Computed values

CaO (space group Fm-3m, cubic), temperature: 300 by Boltzmann equation in PET-MAD, on a structure that the potential relaxed and DFT didn't → average lattice thermal conductivity at 300 K from the Boltzmann transport equation with a machine-learned potential 25.96 W m-1 K-1, MLIP-BTE lattice thermal conductivity κL in the best-conducting direction at 300 K 25.96 W m-1 K-1, lattice contribution to the thermal conductivity at 300 K, minimized over direction (Boltzmann equation, ML interatomic potential) 25.96 W m-1 K-1, ratio of maximum to minimum directional lattice thermal conductivity at 300 K from the Boltzmann transport equation with a machine learning interatomic potential 1.00, average isotopically pure lattice thermal conductivity at 300 K (BTE, machine-learning potential) 27.02 W m-1 K-1, average phonon broadening relative to mode frequency at 300 K from the BTE with a machine-learning force field 1.71 %; vs expt.: CaO (rock salt, Fm-3m): thermal conductivity = 29 W/(m K) (293 K)
1T-ZrTe2 by r2SCAN+D4 → mean atomic volume 31.5 Å³/atom
Zn2SnAs2I2 (space group P-4m2, tetragonal) by r²SCAN → ε∞ (r2SCAN) 7.19
Tl3PbZrTe4I (space group P21/c) by Boltzmann equation in r2SCAN+rVV10 → off-diagonal fraction κOD/κL at 300 K (BTE, r2SCAN) 38.02 %, lattice thermal conductivity anisotropy ratio κ_max/κ_min at 300 K (BTE, r2SCAN) 1.25, minimum over directions of the lattice thermal conductivity κl at 300 K from r2SCAN Boltzmann transport 0.46 W m-1 K-1, mean phonon Γ/ω at 300 K (r2SCAN BTE) 5.89 %, mean phonon thermal conductivity κph at 300 K calculated using r2SCAN with van der Waals corrections 0.51 W m-1 K-1
K2LiVSi2 (space group P-4m2, tetragonal) by LAK → mean atomic volume 25.1 Å³/atom
orthorhombic MgSiN2 (space group Pna21), (010) surface by r2SCAN+rVV10 → E_surf 2.35 J m-2
ZnBe3Se4 (space group P63mc, hexagonal), carriers: holes by full matrix elements in PBEsol, on HSE06's bands → full-matrix-element hole mobility 160 cm² V⁻¹ s⁻¹
Cs2CaP2O6 (01-12) (space group R-3m, rhombohedral) by r2SCAN+rVV10 → IP 4.52 eV
BaIr2P2 (space group P3221, trigonal) by r²SCAN → net magnetization 0.00 μ_B/atom
ScAsS3 (space group Pnma, orthorhombic), temperature: 300 by r2SCAN+rVV10 → lattice thermal conductivity along the most conductive direction at 300 K (BTE, r2SCAN) 9.01 W m-1 K-1, average LTC at 300 K excluding isotope scattering, from r2SCAN Boltzmann transport calculations 4.75 W m-1 K-1, Γ_4ph/Γ_total of heat-carrying phonons at 300 K (r2SCAN, BTE) 4.7 %, MFP below which phonons contribute 50% of κ_lat at 300 K (r²SCAN, BTE) 44.3 nm, lattice thermal conductivity along the a axis at 300 K from the Boltzmann transport equation with r2SCAN 3.24 W m-1 K-1, component of the lattice thermal conductivity tensor along b at 300 K (DFT-r2SCAN, BTE) 9.01 W m-1 K-1
WCoB (space group Pnma) by PBEsol → calculated band gap 0.00 eV
CuAuGa2Te4 (space group I-4, tetragonal), temperature: 300 by Boltzmann equation in PET-MAD, on a structure that the potential relaxed and DFT didn't → average lattice thermal conductivity at 300 K from the Boltzmann transport equation with a machine-learned potential 0.70 W m-1 K-1, MLIP-BTE lattice thermal conductivity κL in the best-conducting direction at 300 K 0.74 W m-1 K-1, lattice contribution to the thermal conductivity at 300 K, minimized over direction (Boltzmann equation, ML interatomic potential) 0.61 W m-1 K-1, ratio of maximum to minimum directional lattice thermal conductivity at 300 K from the Boltzmann transport equation with a machine learning interatomic potential 1.22, average isotopically pure lattice thermal conductivity at 300 K (BTE, machine-learning potential) 0.70 W m-1 K-1, average phonon broadening relative to mode frequency at 300 K from the BTE with a machine-learning force field 7.44 %
HfZrO4 (space group P-4m2) by HSE06 → calculated band gap 5.97 eV
In5GaSn (space group Pbcm, orthorhombic) by r²SCAN → ΔHf 0.04 eV/atom
SiC (space group P42/mnm, tetragonal) by r²SCAN → ρ 3.10 g/cm^3, signed distance to the hull of all other phases (positive above) 84 meV/atom, cohesive energy per atom 6.35 eV/atom; vs expt.: SiC (6H, P63mc): density = 3.22 g/cm³ (ceramic, commercial pressure-densified, proprietary additives); SiC (phase not stated): cohesive energy = 1230 kJ/mol (298 K, enthalpy of atomization at 25 C)
LaIr2BeSi (space group I4mm, tetragonal) by Meep, on r2SCAN → dense-line contrast of the mask 96.3 %, reticle-induced offset in best focus between two pitches 5.8 nm
Na2BaO (space group P4/nmm, tetragonal), spin-orbit: if heavy by phonons alone in r2SCAN, at 300 K → r2SCAN electron-phonon resistivity at 300 K, SOC-corrected where applicable 8.60 μΩ-cm, electronic mean free path ℓ at T = 300 K from r²SCAN, with any spin–orbit coupling correction included 31.1 nm
Mg3NiO4 (space group Pm-3m, cubic), temperature: 300, grain: 20 by Boltzmann equation in r2SCAN+U (remark: without scattering by spins) → average lattice thermal conductivity at 300 K from the Boltzmann transport equation with r2SCAN+U 39.09 W m-1 K-1, κ_lat along the lowest-conductivity axis (T = 300 K, BTE, r²SCAN+U) 39.09 W m-1 K-1, ratio of maximum to minimum directional lattice thermal conductivity at 300 K from the Boltzmann transport equation with r2SCAN+U 1.00, r2SCAN+U direction-averaged lattice thermal conductivity κL for 20 nm grains at 300 K 10.1 W m-1 K-1
ZnBe4S5 (space group I-4, tetragonal) by r²SCAN → mean atomic volume 15.3 Å³/atom
Lu2MgTiO6 (space group P21/c, monoclinic) by MPB, on r2SCAN with the gap of HSE06 → min. wavelength for anomalous dispersion (negative β2) in a waveguide 589 nm
Sr2ZrTi(BO3)4 (space group R-3) by r²SCAN → ε∞ (r2SCAN) 3.47
rock-salt LaP (space group Fm-3m), temperature: 900, bands: hse06, carriers: electrons, doping: 19 by AMSET without the carriers' screening of phonons (r2SCAN's bands fitted to HSE06's, with spin-orbit coupling) → AMSET-predicted Seebeck coefficient α at 900 K for 10¹⁹ cm⁻³ electron doping -101 μV K⁻¹, (S²σ)_max (n-type, T = 900 K, AMSET) 31.8 μW/(cm K²), maximum n-type power factor along the best axis at 900 K (AMSET) 31.8 μW/(cm K²), thermoelectric power factor (PF) anisotropy ratio, best/worst axis, with electron doping optimised for the best axis (AMSET, T = 900 K) 1.0, peak dimensionless figure of merit for electron carriers at 900 K with an assumed phonon thermal conductivity κph 0.64
CaLa2Te4 (space group I-42d, tetragonal) by r2SCAN's bands fitted to HSE06's (with spin-orbit coupling) → Eg used (HSE06+SOC) 1.54 eV
CsSbAs (space group C2/m), temperature: 300 by r2SCAN+rVV10 → c-axis lattice thermal conductivity at 300 K from the Boltzmann transport equation with r2SCAN 0.70 W m-1 K-1
SrThN2 (space group R-3m, rhombohedral) by r2SCANh → net magnetization 0.00 μ_B/atom
sulvanite-type Cu3VTe4 (space group P-43m), temperature: 600, bands: hse06, carriers: electrons, doping: 19 by AMSET without the carriers' screening of phonons (r2SCAN's bands fitted to HSE06's, with spin-orbit coupling) → μe (AMSET, 600 K) 29 cm² V⁻¹ s⁻¹, AMSET electron mobility along the second-best axis at 600 K 29 cm² V⁻¹ s⁻¹, polar optical phonon (POP) fraction of intrinsic electron scattering at 600 K 90 %, polar optical phonon scattering rate of electrons in the pure crystal at 600 K 42.0 per ps, electron mobility at n = 10¹⁹ cm⁻³ and 600 K (AMSET) 20 cm² V⁻¹ s⁻¹, electrical conductivity σ calculated with AMSET for 10¹⁹ cm⁻³ electron doping at 600 K 32 S/cm
CdPtO3 (space group Pmma) by HSE06 → mean atomic volume 12.1 Å³/atom
wurtzite AlN (space group P63mc), temperature: 300 by Boltzmann equation in r2SCAN → κl,avg at T = 300 K (r²SCAN) 336.8 W m-1 K-1, minimum over directions of the lattice thermal conductivity κl at 300 K from r2SCAN Boltzmann transport 311.55 W m-1 K-1, lattice thermal conductivity anisotropy ratio κ_max/κ_min at 300 K (BTE, r2SCAN) 1.12, mean phonon Γ/ω at 300 K (r2SCAN BTE) 0.19 %, off-diagonal fraction κOD/κL at 300 K (BTE, r2SCAN) 0.03 %; vs expt.: thermal conductivity = 170 W/(m K) (packaging material)
GaTi3N2 (space group P63/mmc, hexagonal) by r²SCAN → ρ 5.68 g/cm^3, signed distance to the hull of all other phases (positive above) 21 meV/atom, cohesive energy per atom 5.93 eV/atom, N(EF) 0.58 per eV per atom
TbFeO3 (space group R3c) by r2SCAN+U, with HSE06's ε∞ → highest phonon frequency at Γ with the non-analytical term correction 670 cm⁻¹
In2Si2O7 (space group P41212, tetragonal), wavelength: 248, thickness: 2000, diameter: 80, bias: 5, gap: HSE06, bands: semilocal by HSE06, with r2SCAN's spin-orbit correction → calculated energy gap of the photodiode's absorbing layer 4.70 eV
ordered Cd0.5Zn0.5As2 (space group Pc, monoclinic) by HSE06 → calculated band gap 1.63 eV